HSE06 hybrid DFT run on Mg2SnGeP4 (I-4) finished: total magnetic moment per atom = 0.0 μB per atom
r2SCAN meta-GGA run on Y₂Ru₂Al (Immm) finished: total magnetic moment per atom = 0.0 μB per atom
B3LYP run on CaC2-I (I4/mmm) finished: total magnetic moment per atom = 0.0 μB per atom
DFT (PBEsol) run on Fe₃CoAl₄ (P4/mmm) (remark: the magnetic order is undecided) finished: total magnetic moment per atom = 0.2 μB per atom
r2SCAN meta-GGA run on YWN₂ (P1̄) finished: total magnetic moment per atom = 0.0 μB per atom
r2SCAN meta-GGA run on Pr₂InGe₂ (P4/mbm) (remark: 4f moments left out) finished: total magnetic moment per atom = 0.0 μB per atom
r2SCAN+rVV10 run on CoSnAs (P21/c) finished: total magnetic moment per atom = 0.0 μB per atom
r2SCAN+rVV10 run on shannonite Pb₂O(CO₃) finished: total magnetic moment per atom = 0.0 μB per atom
r2SCAN meta-GGA run on CsSc₃Te₄ (P6₃/mmc) finished: total magnetic moment per atom = 0.0 μB per atom
r2SCAN+U run on Ca₂CrWO₆ (P2₁/c) (remark: the magnetic order is undecided) finished: total magnetic moment per atom = 0.2 μB per atom
r2SCAN+rVV10 run on Sr₄Bi₂O (I4/mmm) finished: total magnetic moment per atom = 0.0 μB per atom
r2SCAN meta-GGA run on LaGeBO₅ (P3₁) finished: total magnetic moment per atom = 0.0 μB per atom
r2SCAN meta-GGA run on Ca₂Ga₃ (Fdd2) finished: total magnetic moment per atom = 0.0 μB per atom
r2SCAN+rVV10 run on LaSb₃O₉ (Cmcm) finished: total magnetic moment per atom = 0.0 μB per atom
r2SCAN+rVV10 run on Hg₂Cd (I4/mmm) finished: total magnetic moment per atom = 0.0 μB per atom
r2SCAN+rVV10 run on Sr₃Si₂As₄ (C2/c) finished: total magnetic moment per atom = 0.0 μB per atom
r2SCAN meta-GGA run on Ho2Ge2O7 (Fd-3m) (remark: 4f moments left out) finished: total magnetic moment per atom = 0.0 μB per atom
r2SCAN meta-GGA run on PdPt₄ (Immm) (remark: the magnetic order is undecided) finished: total magnetic moment per atom = 0.3 μB per atom
r2SCAN meta-GGA run on YHfN2 (R-3m) finished: total magnetic moment per atom = 0.0 μB per atom
DFT (PBEsol) run on MoP4 (C2/c) finished: total magnetic moment per atom = 0.0 μB per atom
r2SCAN meta-GGA run on LuPtSi (Pnma) finished: total magnetic moment per atom = 0.0 μB per atom
r2SCAN+U+rVV10 run on 2H-CuScO2 (P63/mmc) finished: total magnetic moment per atom = 0.0 μB per atom
r2SCAN meta-GGA run on InAsTe₃ (C2/m) finished: total magnetic moment per atom = 0.0 μB per atom
r2SCAN meta-GGA run on MgCu2-type ScNi₂ finished: total magnetic moment per atom = 0.0 μB per atom